DFT results

compound & case & functional & energy relative to the unstrained cell [meV/atom] & mean in-plane stress, positive in tension [GPa] \\
\hline
2H-WSe₂ & +3% biaxial strain in the (0001) plane & PBE+D3(BJ) & 24.17 & 6.253 \\